Computed values

the gas-phase dissociative electron attachment e⁻ + PH(OMe) → P(OMe)⁻ + H was studied in r²SCAN-D4//ωB97X-D3(BJ) (remark: not checked against measurements), where its thermochemical onset at 0 K equals 2.45 eV.
the gas-phase dissociative electron attachment e⁻ + BCl2(SMe) → BCl(SMe)⁻ + Cl was studied in ωB97M-V//ωB97X-D3(BJ) (remark: not checked against measurements), where its thermochemical onset at 0 K equals 3.99 eV.
the gas-phase ion-pair formation e⁻ + NiOI → NiI⁺ + O⁻ + e⁻ was studied in r²SCAN-D4//ωB97X-D3(BJ) (remark: not checked against measurements; a ground state's spin is unsure), where its thermochemical onset at 0 K equals 10.67 eV.
Within CCSD(T)//ωB97X-D3(BJ), the gas-phase dissociative electron attachment e⁻ + MoOF → MoO⁻ + F (remark: not checked against measurements; some of this molecule's thresholds have a large triples correction; a ground state's spin is unsure) is found to have a thermochemical onset at 0 K of 4.82 eV.
the CuCl⁻ + C2H4 channel of dissociative attachment to CuCl(C2H4) in the gas phase was studied in CCSD(T)//ωB97X-D3(BJ) (remark: not checked against measurements), where its thermochemical onset at 0 K equals 0.47 eV.
the gas-phase dissociative electron attachment e⁻ + WCp2H2 → WCp2H⁻ + H was studied in ωB97M-V//ωB97X-D3(BJ) (remark: not checked against measurements), where its thermochemical onset at 0 K equals 2.57 eV.
the BiCl⁻ + Cl dissociation channel of electron attachment to an isolated BiCl2 molecule was studied in CCSD(T)//ωB97X-D3(BJ) (remark: not checked against measurements), where its thermochemical onset at 0 K equals 0.99 eV.
Within B2GP-PLYP-D3(BJ)//ωB97X-D3(BJ), the gas-phase dissociative ionization e⁻ + Si3H8 → SiH(SiH3)2 + H⁺ + 2 e⁻ (remark: not checked against measurements) is found to have a thermochemical onset at 0 K of 17.15 eV.